Calculated properties

Within DFT-r2SCAN, Zr$_{8}$Sn$_{2}$C$_{3}$N$_{3}$ (space group P$\bar{3}$m1) is found to have an ε″ (interband, 3 eV) of 12 and an ε″ (interband, 5 eV) of 8.2.

Within DFT-r2SCAN, CsSb(PO$_{4}$)$_{2}$ (space group P$\bar{3}$) is found to have a P 3p orbital occupancy per atom of 1.1, a mean energy of the filled phosphorus 3p states measured from the valence band edge of -5.08 eV, an O 2p orbital occupancy per atom of 5.1 and a mean energy of the filled oxygen 2p states measured from the valence band edge of -2.78 eV.